| crystal | space group | functional | result |
|---|---|---|---|
| Ca5Cr3O12Cl | P63 | r2SCAN+U | mean Bader atomic volume of calcium 12.2 Å3; mean Bader atomic volume of chromium 7.7 Å3; mean Bader atomic volume of chlorine 30.0 Å3; mean Bader atomic volume of oxygen 15.5 Å3 |
| C8H4IO3Re | P212121 | r2SCAN+rVV10 | mean Bader atomic volume of rhenium 16.3 Å3; mean Bader atomic volume of hydrogen 6.3 Å3; mean Bader atomic volume of carbon 11.1 Å3; mean Bader atomic volume of oxygen 19.8 Å3; mean Bader atomic volume of iodine 45.7 Å3 |
| Cs3NbSe4 | Pnma | r2SCAN+rVV10 | mean Bader atomic volume of cesium 39.5 Å3; mean Bader atomic volume of niobium 15.8 Å3; mean Bader atomic volume of selenium 43.6 Å3 |
| La2NiPdGe2 | P-6m2 | DFT-r2SCAN | mean Bader atomic volume of lanthanum 22.5 Å3; mean Bader atomic volume of nickel 18.5 Å3; mean Bader atomic volume of palladium 23.0 Å3; mean Bader atomic volume of germanium 23.6 Å3 |
| YRh2B2 | I4/mmm | DFT-r2SCAN | mean Bader atomic volume of yttrium 14.3 Å3; mean Bader atomic volume of rhodium 16.4 Å3; mean Bader atomic volume of boron 10.8 Å3 |
| YNi3Be2 | P6/mmm | DFT-r2SCAN | mean Bader atomic volume of yttrium 14.2 Å3; mean Bader atomic volume of nickel 17.7 Å3; mean Bader atomic volume of beryllium 2.9 Å3 |
| NbIrB3 | Cmcm | DFT-r2SCAN | mean Bader atomic volume of niobium 11.2 Å3; mean Bader atomic volume of iridium 14.5 Å3; mean Bader atomic volume of boron 7.4 Å3 |
| C30H48O2 | P-1 | r2SCAN+rVV10 | mean Bader atomic volume of carbon 8.8 Å3; mean Bader atomic volume of hydrogen 6.7 Å3; mean Bader atomic volume of oxygen 13.8 Å3 |